HgBeTe2 [P-42c], (110) surface | r2SCAN+rVV10 | surface energy: 0.36 J/m2
monoclinic CuV<sub>4</sub>O<sub>10</sub> [C2/m, monoclinic] | DFT (r2SCAN) | calculated band gap: 0.00 eV
La3Al [I4/mmm], (112) surface | DFT-PBEsol | surface energy: 0.86 J/m2
triclinic Ni<sub>17</sub>Rh<sub>2</sub>O<sub>20</sub> [P-1, triclinic], (1 1 -6) surface plane, on: anion | r2SCAN+U | adsorption energy of H on an anion: -0.76 eV
Mn4AlSn2Sb2 [P2/m] | DFT (r2SCAN) | shear modulus: 24 GPa | Young's modulus: 60 GPa
GaVO4 [C2/m] | DFT-PBEsol | volume: 11.4 Å³/atom
Fe2P-type dimanganese phosphide [P-62m, hexagonal], (11-21) surface plane | DFT (r2SCAN) | surface energy: 1.37 J/m2
monoclinic Li<sub>2</sub>Si<sub>4</sub>O<sub>9</sub> (lithium tetrasilicate) [P2<sub>1</sub>/c, monoclinic] | DFT (r2SCAN) | bulk modulus: 60 GPa
tetragonal Rh<sub>4</sub>HgZnTe<sub>2</sub> [P4mm, tetragonal] | DFT (r2SCAN) | bulk modulus: 38 GPa
monoclinic In<sub>3</sub>AlN<sub>4</sub> [Cm, monoclinic] | hybrid DFT (HSE06) | volume: 14.1 Å³/atom
tetragonal CsRu<sub>4</sub>Si<sub>2</sub>As<sub>2</sub> [P4/mmm, tetragonal] | DFT (r2SCAN) | calculated band gap: 0.00 eV
hexagonal ScAl<sub>3</sub>C<sub>3</sub> [P6<sub>3</sub>/mmc, hexagonal], (10-10) surface plane | DFT (r2SCAN) | surface energy: 2.06 J/m2
monoclinic Ta<sub>7</sub>Nb<sub>2</sub>Au<sub>4</sub>C<sub>6</sub> [P2/m, monoclinic] | DFT (r2SCAN) | volume: 13.9 Å³/atom
rock salt strontium monotelluride, (1 0 0) surface plane | DFT (r2SCAN) | surface energy: 0.33 J/m2
Fe3Al4 [C2/m] | DFT (r2SCAN) | shear modulus: 90 GPa | Young's modulus: 220 GPa
triclinic Rb<sub>4</sub>Na<sub>2</sub>Li<sub>2</sub>SrCa<sub>7</sub>I<sub>24</sub> [P1, triclinic] | r2SCAN+rVV10 | density: 3.69 g/cm³ | energy above competing phases: 30 meV/atom | cohesive energy: 3.26 eV/atom